Compound; Symmetry; Case; Method; Remark; Result
RuCo2NiSi8; Cm; +2.25% shear strain between [001] and [010]; PBEsol; doubtful; energy relative to the unstrained cell 1.293 meV/atom
zirconium germanate (ZrGeO4); Cmmm; +2% uniaxial strain along [100]; LDA; -; "energy relative to the unstrained cell 4.535 meV/atom; uniaxial stress, positive in tension 6.678 GPa"
Mg6SiSnGe; Imm2; +2.4% biaxial strain in the (010) plane, other dimensions held; PET-OMat-S (machine-learned potential); -; "energy relative to the unstrained cell 8.473 meV/atom; mean in-plane stress, positive in tension 2.421 GPa"
cubic sodium selenoantimonate; -; +2.4% biaxial strain in the (001) plane, other dimensions held; PBEsol; -; "energy relative to the unstrained cell 4.750 meV/atom; mean in-plane stress, positive in tension 1.044 GPa"